DFT results

With r2SCAN, we obtain for Ta segregated at the Σ9 (114)[11̄0] symmetric tilt grain boundary in fcc Cu (substituting for Cu on the boundary plane, one solute atom per 1.08 nm²) (remark: this method missed its lab check) a segregation energy ΔE_seg from a bulk Cu substitutional site (negative if bound) of -0.01 eV.
With r2SCAN, we obtain for Zn at the coincidence interface of Cu(001) with TiN(001) (substituting on the most open Cu site, one solute atom per 0.83 nm², matched at 13:9 surface cells, rotated by 33.7°, TiN strained by 1.5% and 1.5%) (remark: not checked against measurements; an idealized interface, with no sites tried inside the TiN) a segregation energy ΔE_seg from a bulk Cu substitutional site (negative if bound) of -0.13 eV.
With r2SCAN, we obtain for F at the coincidence interface of Cu(111) with N-terminated WC-type TaN(0001) (substituting on the most compressed Cu site, one solute atom per 0.66 nm², matched at 4:3 surface cells, rotated by 30°, TaN strained by -0.6% and -0.6%) (remark: not checked against measurements; an idealized interface, with no sites tried inside the TaN) a segregation energy ΔE_seg from a bulk Cu substitutional site (negative if bound) of -0.28 eV.
With r2SCAN, we obtain for Bi at the Cu(111)/Ti(0001) coincidence interface (solute coverage 1 atom per 0.66 nm², 4:3 coincidence cell, 30° rotation, Ti strained -0.6% and -0.6%) (remark: not checked against measurements; an idealized interface, with no sites tried inside the Ti) a solute segregation energy to the lowest-energy site from a substitutional site in bulk Cu (negative if bound) of -0.42 eV.
With PBEsol, we obtain for interfacial Y in the Cu(111)/bcc-Ta(110) coincidence-lattice supercell (solute coverage 1 atom per 0.78 nm², 14:10 coincidence cell, 10.2° rotation, Ta strained 3.1% and -2.7%) (remark: not checked against measurements; an idealized interface, with no sites tried inside the Ta) a solute segregation energy to the lowest-energy site from a substitutional site in bulk Cu (negative if bound) of -0.53 eV.